| formula | system | theory | remark | result |
|---|---|---|---|---|
| a-InGaZnO4 obtained at a quenching rate of 3 K ps⁻¹ | In atom (bonded to 5 O at 2.10 to 2.20 Å), pristine, quenched model 6 | HSE06 on r2SCAN geometries | such values missed their lab check, which had only other elements; a learned potential made the glass | quadrupole coupling constant C_Q of ¹¹⁵In 171 MHz |
| amorphous indium zinc oxide with an atomic In:Zn ratio of 2:1 | In atom (bonded to 6 O at 2.13 to 2.30 Å), pristine, quenched model 5 | HSE06 on r2SCAN geometries | such values missed their lab check, which had only other elements; a learned potential made the glass | quadrupole coupling constant C_Q of ¹¹⁵In -116 MHz |
| amorphous indium zinc oxide with an atomic In:Zn ratio of 5:1 | In atom (bonded to 5 O at 2.08 to 2.22 Å) (the lower in coupling of 2 such), pristine, quenched model 5 | r2SCAN meta-GGA | such values missed their lab check, which had only other elements; a learned potential made the glass | quadrupole coupling constant C_Q of ¹¹⁵In 242 MHz; EFG tensor asymmetry 0.29 |
| amorphous InGaZnO_x (In/Ga/Zn molar ratio 10/1/1) | In atom (bonded to 5 O; 2.78 Å from the defect) at an O vacancy holding two H (charge +2; as one H on metal and a hydroxyl; the missing O was bonded to 3 In and 1 Ga; nearest metals Ga at 1.8 Å, In at 2.2 Å, In at 2.5 Å, In at 2.8 Å and In at 3.6 Å) | LAK on r2SCAN geometries | such values missed their lab check, which had only other elements; a learned potential made the glass; includes a lasting rearrangement of the glass; the sign means little, as η is near 1 | quadrupole coupling constant C_Q of ¹¹⁵In 131 MHz |
| amorphous indium gallium oxide with an atomic In:Ga ratio of 2:1 | In atom (bonded to 5 O; 2.74 Å from the defect) at interstitial H (charge +1; as a hydroxyl; nearest metals In at 2.5 Å, In at 2.7 Å, In at 2.7 Å, In at 2.8 Å and In at 2.9 Å) | LAK on r2SCAN geometries | such values missed their lab check, which had only other elements; a learned potential made the glass | quadrupole coupling constant C_Q of ¹¹⁵In -198 MHz |
| amorphous In-Ga-Zn oxide (In:Ga:Zn = 3:1:1) | In atom (neighbours O at 2.13, 2.13, 2.16, 2.20 and 2.31 Å; H at 2.02 Å; nearest metal Ga at 3.02 Å; 2.02 Å from the defect) at an O vacancy holding one H (charge -1; as H on metal; the missing O was bonded to 4 In; nearest metals In at 2.2 Å, In at 2.3 Å, In at 2.5 Å, In at 2.6 Å and Ga at 3.5 Å) | LAK on r2SCAN geometries | such values missed their lab check, which had only other elements; a learned potential made the glass; it may ionize in a larger cell; metals trap two of the electrons, and in HSE06 such forms are almost never as stable as charge +1 | quadrupole coupling constant C_Q of ¹¹⁵In 153 MHz; EFG tensor asymmetry 0.27 |
| amorphous indium gallium oxide with an atomic In:Ga ratio of 1:2 | In atom (bonded to 5 O at 2.05 to 2.19 Å), pristine, quenched model 4 | HSE06 on r2SCAN geometries | such values missed their lab check, which had only other elements; a learned potential made the glass | quadrupole coupling constant C_Q of ¹¹⁵In 175 MHz |
| amorphous InGaZnO_x (In/Ga/Zn molar ratio 2/1/3) | In atom (bonded to 6 O at 2.10 to 2.58 Å), pristine, quenched model 6 | r2SCAN meta-GGA | such values missed their lab check, which had only other elements; a learned potential made the glass | quadrupole coupling constant C_Q of ¹¹⁵In 183 MHz; EFG tensor asymmetry 0.41 |
| amorphous In-Ga-Zn oxide (In:Ga:Zn = 2:1:2) | In atom (bonded to 5 O; 3.65 Å from the defect) at an O vacancy with one H 3.2 Å away (charge -1; as H on metal; the missing O was bonded to 1 In, 1 Ga and 2 Zn; the metals nearest to the vacant site are Ga at 1.5 Å, In at 1.9 Å, Zn at 2.2 Å, In at 3.0 Å and In at 3.6 Å) | r2SCAN meta-GGA | such values missed their lab check, which had only other elements; a learned potential made the glass; metals trap two of the electrons, and in HSE06 such forms are almost never as stable as charge +1 | quadrupole coupling constant C_Q of ¹¹⁵In 258 MHz; EFG tensor asymmetry 0.26 |
| amorphous In-Ga-Zn oxide (In:Ga:Zn = 5:1:6) | In atom (bonded to 5 O; 2.74 Å from the defect) at an O vacancy holding two H (charge 0; as one H on metal and a hydroxyl; the missing O was bonded to 2 In and 1 Ga; nearest metals Ga at 1.9 Å, In at 2.3 Å, In at 2.5 Å, Zn at 3.2 Å and Zn at 3.8 Å) | LAK on r2SCAN geometries | such values missed their lab check, which had only other elements; a learned potential made the glass; it may ionize in a larger cell | quadrupole coupling constant C_Q of ¹¹⁵In 185 MHz |
| amorphous InGaZnO_x (In/Ga/Zn molar ratio 3/2/1) | In atom (bonded to 5 O; 2.69 Å from the defect) at interstitial H (charge -1; as a hydroxyl; nearest metals Ga at 2.6 Å, In at 2.7 Å, In at 2.8 Å, In at 3.0 Å and In at 3.4 Å) | LAK on r2SCAN geometries | such values missed their lab check, which had only other elements; a learned potential made the glass; it may ionize in a larger cell; metals trap two of the electrons, and in HSE06 such forms are almost never as stable as charge +1 | quadrupole coupling constant C_Q of ¹¹⁵In -313 MHz |
| amorphous InGaZnO_x (In/Ga/Zn molar ratio 1/1/2) | In atom (bonded to 5 O at 2.08 to 2.23 Å), pristine, quenched model 8 | HSE06 on r2SCAN geometries | such values missed their lab check, which had only other elements; a learned potential made the glass | quadrupole coupling constant C_Q of ¹¹⁵In -245 MHz |
| amorphous In-Ga oxide (In:Ga = 3:1) | In atom (neighbours O at 2.09, 2.09, 2.18, 2.26, 2.28 and 2.32 Å; nearest metal Ga at 3.03 Å; 2.67 Å from the defect) at an O vacancy (charge +2; the missing O was bonded to 2 In and 2 Ga; nearest metals Ga at 2.0 Å, Ga at 2.1 Å, In at 2.6 Å, In at 2.7 Å and In at 3.6 Å) | HSE06 on r2SCAN geometries | such values missed their lab check, which had only other elements; a learned potential made the glass | quadrupole coupling constant C_Q of ¹¹⁵In -262 MHz; EFG tensor asymmetry 0.56 |
| amorphous InGaZnO_x (In/Ga/Zn molar ratio 1/4/1) | In atom (neighbours O at 2.04, 2.09, 2.18, 2.19 and 2.33 Å; nearest metal Zn at 3.15 Å; 2.38 Å from the defect) at an O vacancy (charge +2; the missing O was bonded to 1 In, 1 Ga and 1 Zn; nearest metals Zn at 2.2 Å, In at 2.4 Å, Ga at 2.7 Å, Ga at 3.2 Å and Ga at 3.8 Å) | LAK on r2SCAN geometries | such values missed their lab check, which had only other elements; a learned potential made the glass | quadrupole coupling constant C_Q of ¹¹⁵In -344 MHz; EFG tensor asymmetry 0.78 |
| amorphous InGaZnO_x (In/Ga/Zn molar ratio 4/1/1) | In atom (bonded to 6 O at 2.05 to 2.46 Å), pristine, quenched model 6 | r2SCAN meta-GGA | such values missed their lab check, which had only other elements; a learned potential made the glass | quadrupole coupling constant C_Q of ¹¹⁵In 218 MHz; EFG tensor asymmetry 0.79 |
| amorphous In-Zn oxide (In:Zn = 1:2) | In atom (bonded to 6 O; 2.98 Å from the defect) at interstitial H (charge -1; as a hydroxyl; nearest metals Zn at 2.3 Å, Zn at 2.5 Å, In at 2.6 Å, In at 2.6 Å and In at 2.8 Å) | HSE06 on r2SCAN geometries | such values missed their lab check, which had only other elements; a learned potential made the glass; it may ionize in a larger cell; metals trap two of the electrons, and in HSE06 such forms are almost never as stable as charge +1; includes a lasting rearrangement of the glass | quadrupole coupling constant C_Q of ¹¹⁵In -92 MHz |
| amorphous indium gallium oxide with an atomic In:Ga ratio of 1:1 | In atom (bonded to 5 O; 3.52 Å from the defect) at an O vacancy (charge +2; the missing O was bonded to 3 In and 1 Ga; nearest metals In at 2.4 Å, In at 2.4 Å, Ga at 2.5 Å, In at 2.6 Å and Ga at 3.1 Å) | HSE06 on r2SCAN geometries | such values missed their lab check, which had only other elements; a learned potential made the glass; includes a lasting rearrangement of the glass | quadrupole coupling constant C_Q of ¹¹⁵In -208 MHz |
| amorphous InGaZnO_x (In/Ga/Zn molar ratio 2/3/1) | In atom (with a share of the trapped electrons; neighbours O at 2.21, 2.26, 2.50 and 2.52 Å; nearest metal In at 2.91 Å; 2.82 Å from the defect) at interstitial H (charge -1; as a hydroxyl; nearest metals Ga at 2.3 Å, Ga at 2.3 Å, Ga at 2.7 Å, In at 2.8 Å and In at 2.9 Å) | HSE06 on r2SCAN geometries | such values missed their lab check, which had only other elements; a learned potential made the glass; metals trap two of the electrons, and in HSE06 such forms are almost never as stable as charge +1 | quadrupole coupling constant C_Q of ¹¹⁵In -349 MHz; EFG tensor asymmetry 0.14 |
| amorphous In2O3 | In atom (bonded to 6 O; 2.62 Å from the defect) at interstitial H (charge -1; as H on metal; nearest metals In at 1.7 Å, In at 2.2 Å, In at 2.6 Å, In at 2.8 Å and In at 2.9 Å) | LAK on r2SCAN geometries | such values missed their lab check, which had only other elements; a learned potential made the glass; usually not the lowest form at this charge | quadrupole coupling constant C_Q of ¹¹⁵In -199 MHz |
| amorphous InGaZnO_x (In/Ga/Zn molar ratio 1/2/1) | In atom (bonded to 5 O; 2.58 Å from the defect) at an O vacancy holding one H (charge +1; as H on metal; the missing O was bonded to 1 In and 2 Ga; nearest metals Ga at 1.7 Å, In at 2.7 Å, Ga at 2.9 Å, Ga at 3.0 Å and Zn at 3.1 Å) | HSE06 on r2SCAN geometries | such values missed their lab check, which had only other elements; a learned potential made the glass | quadrupole coupling constant C_Q of ¹¹⁵In 329 MHz |
| amorphous In-Ga-Zn oxide (In:Ga:Zn = 5:1:3) | In atom (neighbours O at 2.06, 2.11, 2.24, 2.26 and 2.44 Å; H at 1.86 Å; nearest metal Zn at 3.13 Å; 1.86 Å from the defect) at an O vacancy holding two H (charge +2; as one H on metal and a hydroxyl; the missing O was bonded to 2 In and 2 Zn; nearest metals In at 1.9 Å, Zn at 2.1 Å, Zn at 2.2 Å, In at 2.6 Å and Zn at 3.7 Å) | r2SCAN meta-GGA | such values missed their lab check, which had only other elements; a learned potential made the glass | quadrupole coupling constant C_Q of ¹¹⁵In 285 MHz; EFG tensor asymmetry 0.86 |
| amorphous In-Ga oxide (In:Ga = 1:5) | In atom (bonded to 5 O; 3.20 Å from the defect) at interstitial H (charge -1; as H on metal; nearest metals In at 1.8 Å, In at 2.0 Å, Ga at 2.8 Å, Ga at 2.8 Å and In at 3.2 Å) | LAK on r2SCAN geometries | such values missed their lab check, which had only other elements; a learned potential made the glass; usually not the lowest form at this charge; includes a lasting rearrangement of the glass | quadrupole coupling constant C_Q of ¹¹⁵In -264 MHz |
| amorphous In-Ga-Zn oxide (In:Ga:Zn = 1:3:2) | In atom (bonded to 4 O and 1 H; to 5 O without the defect; 2.00 Å from the defect) at an O vacancy holding one H (charge -1; as H on metal; the missing O was bonded to 2 In, 1 Ga and 1 Zn; nearest metals Ga at 2.1 Å, In at 2.2 Å, Zn at 2.2 Å, In at 2.4 Å and Zn at 3.2 Å) | HSE06 on r2SCAN geometries | such values missed their lab check, which had only other elements; a learned potential made the glass; it may ionize in a larger cell; metals trap two of the electrons, and in HSE06 such forms are almost never as stable as charge +1 | quadrupole coupling constant C_Q of ¹¹⁵In 268 MHz |
| amorphous indium zinc oxide with an atomic In:Zn ratio of 1:3 | In atom (bonded to 6 O; 3.21 Å from the defect) at an O vacancy with one H 2.4 Å away (charge -1; as H on metal; the missing O was bonded to 1 In and 3 Zn; the metals nearest to the vacant site are In at 1.7 Å, Zn at 1.8 Å, Zn at 2.0 Å, Zn at 2.3 Å and In at 3.3 Å) | HSE06 on r2SCAN geometries | such values missed their lab check, which had only other elements; a learned potential made the glass; it may ionize in a larger cell; metals trap two of the electrons, and in HSE06 such forms are almost never as stable as charge +1 | quadrupole coupling constant C_Q of ¹¹⁵In -205 MHz |
| amorphous In-Ga-Zn oxide (In:Ga:Zn = 1:3:6) | In atom (with a share of the trapped electrons; neighbours O at 2.18, 2.18, 2.28 and 2.34 Å; nearest metal In at 3.16 Å; 2.04 Å from the defect) at an O vacancy (charge 0; the missing O was bonded to 3 In and 1 Zn; nearest metals In at 2.0 Å, Zn at 2.4 Å, In at 2.5 Å, In at 2.5 Å and In at 3.0 Å) | HSE06 on r2SCAN geometries | such values missed their lab check, which had only other elements; a learned potential made the glass; it may ionize in a larger cell; the sign means little, as η is near 1 | quadrupole coupling constant C_Q of ¹¹⁵In 194 MHz; EFG tensor asymmetry 0.95 |
| amorphous indium zinc oxide with an atomic In:Zn ratio of 1:1 | In atom (bonded to 6 O; 3.90 Å from the defect) at interstitial H (charge +1; as a hydroxyl; nearest metals Zn at 2.3 Å, Zn at 2.3 Å, Zn at 2.6 Å, In at 2.6 Å and In at 2.8 Å) | r2SCAN meta-GGA | such values missed their lab check, which had only other elements; a learned potential made the glass | quadrupole coupling constant C_Q of ¹¹⁵In -115 MHz; EFG tensor asymmetry 0.68 |